First-principles data

PBEsol predicts that the Ti-Nb-Be-Zn compound TiNb₄BeZn₂ in I4/mcm has a shear modulus G of 60 GPa and a Young modulus of 161 GPa.
PBEsol predicts that Ti2Fe2Ir2ZnSi in R-3m has a shear modulus G of 124 GPa and a Young modulus of 317 GPa.
r2SCAN gives D022 TaAl₃ a shear modulus G of 115 GPa and a Young modulus of 272 GPa.
r2SCAN gives the La-Pt compound LaPt in Cmcm a shear modulus G of 21 GPa and a Young modulus of 59 GPa.
r2SCAN gives Cd2SeS in I-42d a shear modulus G of 16 GPa and a Young modulus of 44 GPa.
r2SCAN+rVV10 gives the radium barium cerium arsenide RaBaCe₂As₄ in Imma a shear modulus G of 31 GPa and a Young modulus of 79 GPa.
r2SCAN predicts that Nb2MoB6 in R-3m has a shear modulus G of 191 GPa and a Young modulus of 473 GPa.
r2SCAN gives GaV(BO₃)₂ in R3̄ a shear modulus G of 108 GPa and a Young modulus of 277 GPa.
r2SCAN predicts that the Cs-Pb-Sn compound Cs₄Pb₃Sn in P4̄3n has a shear modulus G of 4 GPa and a Young modulus of 12 GPa.
r2SCAN+rVV10 gives the magnesium hafnium nitride Mg₂HfN₂ in R3̄m a shear modulus G of 77 GPa and a Young modulus of 193 GPa.
r2SCAN predicts that LiNi3 in Pm-3m has a shear modulus G of 61 GPa and a Young modulus of 160 GPa.
r2SCAN gives the Re-Co-Ru compound Re₄Co₃Ru in P6̄m2 a shear modulus G of 134 GPa and a Young modulus of 349 GPa.
r2SCAN gives Zn₂Ge₅N₈ in Cmc2₁ a shear modulus G of 94 GPa and a Young modulus of 237 GPa.
r2SCAN+U predicts that Fe₄Sb₂O₉ in Pbam has a shear modulus G of 47 GPa and a Young modulus of 120 GPa.
r2SCAN+rVV10 predicts that Mg₃H₂O₂ in R3̄m has a shear modulus G of 51 GPa and a Young modulus of 118 GPa.
r2SCAN predicts that Ba₃TaNb₅Si₄O₂₆ in Cm has a shear modulus G of 69 GPa and a Young modulus of 166 GPa.